trigonal silver ruthenium sulfide AgRuS₃ (space group P3m1, #156) by r2SCAN+rVV10 -> D_calc 5.76 g/cm3, energy above the lowest-energy combination of other phases 315 meV per atom, E_coh 3.99 eV atom⁻¹, DOS at EF 0.73 per eV per atom
Hf2GeO2 (space group P-1) by r2SCAN meta-GGA -> D_calc 10.68 g/cm3, energy above the lowest-energy combination of other phases 86 meV per atom, E_coh 6.93 eV atom⁻¹, DOS at EF 0.12 per eV per atom
FeP3N6 (space group P-1) by r2SCAN+rVV10 -> D_calc 3.56 g/cm3, energy above the lowest-energy combination of other phases -23 meV per atom, E_coh 4.87 eV atom⁻¹
half-Heusler YPtSb by r2SCAN+rVV10 -> D_calc 9.55 g/cm3, E_coh 5.76 eV atom⁻¹
monoclinic ordered Mg₀.₂₅Hg₀.₇₅O (space group C2, #5) by r2SCAN+rVV10 -> D_calc 9.95 g/cm3, energy above the lowest-energy combination of other phases 37 meV per atom, E_coh 2.99 eV atom⁻¹
orthorhombic cerium manganese nitride Ce₂MnN₃ (space group Immm, #71) by r2SCAN meta-GGA -> D_calc 7.60 g/cm3, energy above the lowest-energy combination of other phases -108 meV per atom, E_coh 5.74 eV atom⁻¹, DOS at EF 0.70 per eV per atom
triclinic aluminum tin oxide AlSnO₂ (space group P1, #1) by r2SCAN+rVV10 -> D_calc 5.40 g/cm3, energy above the lowest-energy combination of other phases 55 meV per atom, E_coh 5.64 eV atom⁻¹, DOS at EF 0.04 per eV per atom
orthorhombic lanthanum silver antimonide LaAg₃Sb₂ (space group Pmma, #51) by r2SCAN+rVV10 -> D_calc 8.39 g/cm3, energy above the lowest-energy combination of other phases 33 meV per atom, E_coh 3.76 eV atom⁻¹, DOS at EF 0.28 per eV per atom
monoclinic technetium nickel silicide TcNiSi₂ (space group C2, #5) by r2SCAN meta-GGA -> D_calc 7.32 g/cm3, energy above the lowest-energy combination of other phases 66 meV per atom, E_coh 5.55 eV atom⁻¹, DOS at EF 0.31 per eV per atom
triclinic aluminum molybdenum oxide AlMo₃O₆ (space group P1, #1) by r2SCAN meta-GGA -> D_calc 5.97 g/cm3, energy above the lowest-energy combination of other phases 128 meV per atom, E_coh 5.88 eV atom⁻¹
triclinic AgGeF₃ (space group P1, #1) by r2SCAN meta-GGA -> D_calc 5.44 g/cm3, energy above the lowest-energy combination of other phases 37 meV per atom, E_coh 3.79 eV atom⁻¹, DOS at EF 0.05 per eV per atom
cubic LaCu₃Ta₂Tc₂O₁₂ (space group Pn-3, #201) by r2SCAN+U -> D_calc 7.94 g/cm3, energy above the lowest-energy combination of other phases 91 meV per atom